Computed values

(101) surface of α-cristobalite SiO2 with 4.9 Q³ silanols/nm², band of the O-H stretch of OH bonded to Hf (the lower in wavenumber of 2 such; one mode per cell) at the reacting site after the step Hf-O-H* + SiMe3(NMe2) → Hf-O-SiMe3* + HNMe2 (earlier: HfCl4 binds at O-H and loses Cl as HCl, then H2O replaces the grafted group's Cl with OH, releasing HCl (three times)), 1.6 nm² cell by PBEsol (remark: not checked against measurements; another conformer than in r2SCAN+rVV10; a dipole slope is far from the other methods'; the product may have lower forms) → IR band intensity per simulation cell (electric field along the surface normal) 17 km/mol